DFT results

Cd<sub>5</sub>OTe<sub>4</sub> (I-4m2, #119) / SevenNet-l3i5 (machine-learned potential) / lowest zone-centre optic mode frequency (negative when imaginary) 27.46 cm⁻¹
Ta<sub>2</sub>ZrMoP<sub>4</sub> (P3m1, #156) / PBEsol / DOS within ~0.2 eV of E<sub>F</sub> 0.306 states/eV per atom / polycrystalline shear modulus in the Voigt-Reuss-Hill approximation 121.2 GPa / aggregate Young's modulus Y (VRH) 301.6 GPa / single-crystal elastic constant C11 286.8 GPa / single-crystal elastic constant C12 110.6 GPa / single-crystal elastic constant C13 152.7 GPa